First-principles data

Task: estimate the PBEsol ΔSCF on r²SCAN+rVV10 geometries result for an F atom (bonded to Si of the surface) of adsorbed atomic F on Si(100)-(2×1), with one H on each dimer atom (coverage 0.85 per nm²) (remark: its lab check passed, but had no case like this; a bond of the surface opens).
Answer: F 1s core ionization energy (relative to the vacuum level of the surface with no adsorbate, calibrated using one experimental peak) 690.12 eV

Q: What does PBEsol ΔSCF on r²SCAN+rVV10 geometries give for an F atom (no bond to the surface; accepting 3 H bonds from O) of reacted HF (split into F (with no bond to the surface) and H (on O)) on AlN(0001) with 0.75 ML OH and 0.25 ML H2O together capping every top Al atom (coverage 1.00 per nm²) (remark: its lab check passed, but had no case like this; the slab has an unscreened polarization field; the surface is metastable, as it has a lower form; the slab's own field lowers the top's lines by roughly 0.55 eV against the substrate's; other products may be lower)?
A: The F 1s core ionization energy (relative to the vacuum level of the surface with no adsorbate, calibrated using one experimental peak) is 689.30 eV.

Task: estimate the PBEsol ΔSCF on r²SCAN+rVV10 geometries result for an F atom (in F4S; bonded to S; F-S 1.63 Å) of reacted SF6 (split into F4S (on La) and 2 × F (on La)) on clean hexagonal La2O3(0001) (coverage 0.83 per nm²) (remark: its lab check passed, but had no case like this; other products may be lower; a little less sure, as it converged slowly).
Answer: F 1s core ionization energy (relative to the vacuum level of the surface with no adsorbate, calibrated using one experimental peak) 691.62 eV

Q: What does PBEsol ΔSCF on r²SCAN+rVV10 geometries give for an F atom (bonded to C, and to Hf of the surface) of intact adsorbed CH3F on hydroxylated monoclinic HfO2(-111), with 2.3 terminal OH and 2.3 bridging OH per nm² (coverage 0.76 per nm²) (remark: its lab check passed, but had no case like this)?
A: The F 1s core ionization energy (relative to the vacuum level of the surface with no adsorbate, calibrated using one experimental peak) is 692.51 eV.

Task: estimate the HSE06 ΔSCF on r²SCAN+rVV10 geometries result for an F atom (bonded to W, and to Al of the surface; one of 2 alike) of intact adsorbed WF6 on bare a-Al2O3 (coverage 0.90 per nm²) (remark: its lab check passed, but had no case like this; one small patch, and a learned potential made the glass; partly dissociated, with a bond stretched by over 18%; at best metastable, as a reacted form is lower).
Answer: F 1s core ionization energy (relative to the vacuum level of the surface with no adsorbate, calibrated using one experimental peak) 692.30 eV